Computed values

Task: estimate the optB88-vdW//rev-vdW-DF2 result for adsorbed BF3 on W(110) (remark: the same calculation in rev-vdW-DF2 missed its lab check on binding energies).
Answer: harmonic free energy of adsorption at 10 Pa and 200 °C 0.56 eV, harmonic free energy of adsorption at 10 Pa and 300 °C 0.80 eV and harmonic free energy of adsorption at 10 Pa and 400 °C 1.04 eV

Q: What does transition-state theory on r2SCAN+rVV10 give for the reaction C3H8(g) → CH(CH3)2* + H* (dissociative adsorption; CH(CH3)2 goes to the Si atom and H to the C atom) at two bonded surface atoms (bare Si and bare C) on otherwise H-covered 4H-SiC(11-20) (1.07 nm² cell) (remark: this method missed its lab check on barriers; a lower path may exist)?
A: The common logarithm of the rate constant in s⁻¹ for the adsorbed reactant to cross the barrier at 1100 °C is 8.6 and the common logarithm of the rate constant in s⁻¹ for the adsorbed reactant to cross the barrier at 1350 °C is 9.3.

Q: What does HSE06 (partly with r2SCAN force constants) + T-matrix and Boltzmann transport give for a Ti_Ga center in monoclinic Ga2O3 (octahedrally coordinated Ga site, q = +1, defect density 1e20 cm⁻³, without phonon-carrier scattering) (remark: the same calculation in r2SCAN missed its lab check on dopants that give free carriers; the defect's scattering is probably a little low; the change in the bonds probably reaches beyond the atoms calculated; the longest shear waves are probably too slow)?
A: The mean defect scattering rate of 1 THz phonons is 0.066 ns⁻¹.

Q: What does B2GP-PLYP-D3(BJ)//ωB97X-D3(BJ) give for the gas-phase dissociative ionization e⁻ + ZnH(OEt) → ZnH⁺ + OEt + 2 e⁻ (remark: not checked against measurements; a structure keeps a stray imaginary mode)?
A: The thermochemical threshold at 0 K is 11.62 eV.

Q: What does rev-vdW-DF2 give for BN adsorbed on the (111) facet of NiSi2 with Si as the terminating layer?
A: The Bader charge on the adsorbate (net) is -1.40 e, the ΔWF on adsorption, 1.15 nm² per adsorbate is 0.13 eV and the highest harmonic wavenumber of the adsorbate is 1536 1/cm.

Q: What does DFT (PBEsol) give for HfO2 (polar orthorhombic, No. 29) doped with Si and Sn on 3.12% and 3.12% of the cation sites respectively (no applied stress, one SQS realization with cell contents Hf30SiSnO64)?
A: The mean static dielectric constant at fixed strain is 23.4, the clamped static relative permittivity along a (long axis) is 20.0, the static relative permittivity εr along the b axis at constant strain is 25.9 and the polar-axis (c) static dielectric constant, strain-clamped is 24.4.

Q: What does DD-r2SCAN give for a Ru_Ge center in rutile GeO2 (space group P42/mnm) (ground-state configuration in each charge state) (remark: the supercell may bias an open shell's anisotropy; not checked against measurements)?
A: The lowest principal value of the force dipole tensor at defect charge q = 0 (positive when it dilates the crystal) is 4.2 eV, the median of the three elastic dipole tensor eigenvalues for the defect with charge 0 (positive when the crystal tends to expand) is 7.6 eV and the highest principal component of the elastic dipole tensor, P_max (charge state 0, positive for expansion of the host) is 13.1 eV.

Task: estimate the scalar-relativistic ωB97M-V result for the isolated neutral Xe–Ba diatomic system (lowest potential curve found, separated-atom asymptote set to zero) (remark: not checked against measurements).
Answer: E_int at R = 1.4 Å 96.21 eV, E_int at R = 1.5 Å 71.54 eV, E_int at R = 1.6 Å 53.40 eV, E_int at R = 1.8 Å 28.60 eV, E_int at R = 2 Å 15.44 eV and E_int at R = 2.2 Å 8.378 eV

Task: estimate the PBE0-D3(BJ)//ωB97X-D3(BJ) result for gaseous BCl2(NMe2) (name: dichloro(dimethylamino)borane) (remark: not checked against measurements; the ion is at best metastable).
Answer: vertical detachment energy (VDE) of the anion 0.76 eV

Q: What does r2SCAN meta-GGA give for the 28 In atoms in non-crystalline In–Ga–Zn oxide with [In]:[Ga]:[Zn] = 2:2:1 (sample 3, generated by quenching, no defect introduced) (remark: such values missed their lab check, which had only other elements; a learned potential made the glass)?
A: The all-site mean magnitude of C_Q (e²qQ/h) for ¹¹⁵In is 201 MHz, the average absolute ¹¹⁵In NQCC (C_Q) across the 6 sites bonded to 5 O atoms is 227 MHz and the average absolute ¹¹⁵In NQCC (C_Q) across the 21 sites bonded to 6 O atoms is 186 MHz.

Q: What does DD-RSH-CAM give for Ti on Zr's site in PbZrO3 (space group Pbam) (remark: this charge state isn't settled)?
A: The shortest Ti–O bond length, q = +2 is 1.79 Å, the titanium displacement from the lattice site in the +2 charge state is 0.19 Å, the shortest Ti–O bond length, q = 0 is 1.79 Å, the titanium displacement from the lattice site in the 0 charge state is 0.16 Å, the shortest Ti–O bond length, q = -1 is 1.96 Å and the titanium displacement from the lattice site in the -1 charge state is 0.04 Å.

Q: What does ωB97X-D3(BJ) give for the product complex of the gas-phase ligand exchange RuOF4 + AlCl3 → RuOClF3 + AlCl2F (singlet)?
A: The S_rel (298 K, 1 bar, separated reactants as zero) is -161.8 J/(mol K), the r(F–Al) for the extra bond linking the two reactants is 1.80 Å, the Mayer bond index of the additional F–Al bond joining the two reactants is 0.60 and the Hirshfeld charge of the first reactant fragment is 0.05 e.